First-principles data

According to Tersoff (force field), ordered Ge₀.₅₆₂₅Si₀.₄₃₇₅ (space group P3m1) (+1% equibiaxial strain in (101̄0)) has an energy difference ΔE with respect to the unstrained lattice of 2.379 meV atom⁻¹ and an average in-plane stress (σ_xx + σ_yy)/2 (tensile > 0) of 1.765 GPa. According to r2SCAN meta-GGA, PbSnTe₂ (space group P4/mmm) (+2.4% strain along [001], no Poisson relaxation) has an energy difference ΔE with respect to the unstrained lattice of 6.349 meV atom⁻¹ and a σ_uniaxial (tensile > 0) of 2.427 GPa. According to DFT-LDA, cubic LaAlO₃ (space group Pm3̄m) (uniaxial strain ε = -3% along [111]) has an energy difference ΔE with respect to the unstrained lattice of 12.69 meV atom⁻¹ and a σ_uniaxial (tensile > 0) of -13.04 GPa. According to DFT (PBEsol), La₂Au₄GaSb (space group R3̄m) (-1.2% equibiaxial strain in (101̄0)) has an energy difference ΔE with respect to the unstrained lattice of 0.716 meV atom⁻¹ and an average in-plane stress (σ_xx + σ_yy)/2 (tensile > 0) of -0.474 GPa. According to PBEsol+D3(BJ), InGaP2 (space group P3m1) (+2% uniaxial strain along [0001], other dimensions held) has an energy difference ΔE with respect to the unstrained lattice of 4.473 meV atom⁻¹ and a σ_uniaxial (tensile > 0) of 3.195 GPa. At the MACE-MPA-0+D3(BJ) (machine-learned potential) level, ordered Mg₀.₂₅Zn₀.₇₅O (space group Pmm2) (-0.75% equibiaxial strain in (001)) shows an energy difference ΔE with respect to the unstrained lattice of 0.418 meV atom⁻¹ and an average in-plane stress (σ_xx + σ_yy)/2 (tensile > 0) of -0.751 GPa. At the PET-OMAD-S+D3(BJ) (machine-learned potential) level, WS₂ (space group P6₃/mmc) (+1.5% equibiaxial strain in (0001)) shows an energy difference ΔE with respect to the unstrained lattice of 7.305 meV atom⁻¹ and an average in-plane stress (σ_xx + σ_yy)/2 (tensile > 0) of 4.601 GPa. According to DFT (PBE), tetragonal perovskite PbTiO₃ (+1.6% equibiaxial strain in (001)) (remark: doubtful: it relaxed to a cell whose proportions differ from the given one's by over 8%) has an energy difference ΔE with respect to the unstrained lattice of 3.510 meV atom⁻¹ and an average in-plane stress (σ_xx + σ_yy)/2 (tensile > 0) of 2.374 GPa. According to PET-OMat-S (machine-learned potential), CuAu-ordered CuInSe₂ (+2% equibiaxial strain in (001), other strain components zero) has an energy difference ΔE with respect to the unstrained lattice of 7.148 meV atom⁻¹ and an average in-plane stress (σ_xx + σ_yy)/2 (tensile > 0) of 2.154 GPa. At the PET-OMAD-S (machine-learned potential) level, ZrSi2O6 (space group C222) (+2% uniaxial strain along [100]) shows an energy difference ΔE with respect to the unstrained lattice of 1.662 meV atom⁻¹ and a σ_uniaxial (tensile > 0) of 1.542 GPa. According to CHGNet 0.3.0 (machine-learned potential), a sheet of HfZrTiSe6 (-0.75% biaxial strain in its plane) has an energy difference ΔE with respect to the unstrained lattice of 0.517 meV atom⁻¹ and an average in-plane stress (tensile positive) of -0.275 N/m. According to r2SCAN meta-GGA, InGaPSb (space group Pmm2) (-2.4% equibiaxial strain in (100)) has an energy difference ΔE with respect to the unstrained lattice of 12.95 meV atom⁻¹ and an average in-plane stress (σ_xx + σ_yy)/2 (tensile > 0) of -3.188 GPa. At the r2SCAN+rVV10 level, VFeP₂S₆ (space group C2) (+1% equibiaxial strain in (001)) (remark: doubtful: it includes the strain energy of another functional's geometry) shows an energy difference ΔE with respect to the unstrained lattice of 4.497 meV atom⁻¹. According to revPBE, NbP (space group I4₁md) (-3% equibiaxial strain in (001)) has an energy difference ΔE with respect to the unstrained lattice of 33.43 meV atom⁻¹ and an average in-plane stress (σ_xx + σ_yy)/2 (tensile > 0) of -11.20 GPa. According to DFT (PBE), Ga₂InAl₂N₅ (space group R3m) (+2% equibiaxial strain in (0001), other strain components zero) has an energy difference ΔE with respect to the unstrained lattice of 13.04 meV atom⁻¹ and an average in-plane stress (σ_xx + σ_yy)/2 (tensile > 0) of 9.998 GPa. At the PET-MAD-S 1.6 (machine-learned potential) level, TiHfCN (space group R3m) (uniaxial strain ε = -1% along [112̄0]) shows an energy difference ΔE with respect to the unstrained lattice of 1.543 meV atom⁻¹ and a σ_uniaxial (tensile > 0) of -4.330 GPa. At the MACE-MPA-0+D3(BJ) (machine-learned potential) level, Bi₃SbTe₆ (space group Pm) (+1.5% equibiaxial strain in (001)) shows an energy difference ΔE with respect to the unstrained lattice of 2.446 meV atom⁻¹ and an average in-plane stress (σ_xx + σ_yy)/2 (tensile > 0) of 0.765 GPa. According to MACE-MPA-0 (machine-learned potential), VFeN₂ (space group P4̄m2) (uniaxial strain ε = -1% along [100]) has an energy difference ΔE with respect to the unstrained lattice of 0.422 meV atom⁻¹ and a σ_uniaxial (tensile > 0) of -1.386 GPa. At the SevenNet-l3i5 (machine-learned potential) level, Mg₃CdZn₂O₆ (space group P3m1) (uniaxial strain ε = +1% along [112̄0]) shows an energy difference ΔE with respect to the unstrained lattice of 0.407 meV atom⁻¹ and a σ_uniaxial (tensile > 0) of 1.002 GPa. At the rigid-ion Morse (force field) level, Cu2O (space group Pn-3m) (+2.4% biaxial strain in the (001) plane, other dimensions held) shows an energy difference ΔE with respect to the unstrained lattice of 9.402 meV atom⁻¹ and an average in-plane stress (σ_xx + σ_yy)/2 (tensile > 0) of 4.521 GPa. At the PET-OMAD-S (machine-learned potential) level, AuAg₉InSn (space group P4mm) (uniaxial strain ε = -2% along [001]) shows an energy difference ΔE with respect to the unstrained lattice of 1.328 meV atom⁻¹ and a σ_uniaxial (tensile > 0) of -1.196 GPa. According to CHGNet 0.3.0 (machine-learned potential), a sheet of NiO (+1.6% uniaxial strain in its plane, at right angles to a shortest lattice vector) has an energy difference ΔE with respect to the unstrained lattice of 1.204 meV atom⁻¹ and an in-plane uniaxial stress (+ tensile, − compressive) of 0.626 N/m. At the MACE-MPA-0 (machine-learned potential) level, Na₂SrV₄O₁₂ (space group P4/nbm) (uniaxial strain ε = +1.5% along [110]) shows an energy difference ΔE with respect to the unstrained lattice of 0.608 meV atom⁻¹ and a σ_uniaxial (tensile > 0) of 0.836 GPa. At the PET-OMat-S (machine-learned potential) level, rock salt HfN (space group Fm3̄m) (-0.5% equibiaxial strain in (001)) shows an energy difference ΔE with respect to the unstrained lattice of 1.065 meV atom⁻¹ and an average in-plane stress (σ_xx + σ_yy)/2 (tensile > 0) of -2.980 GPa.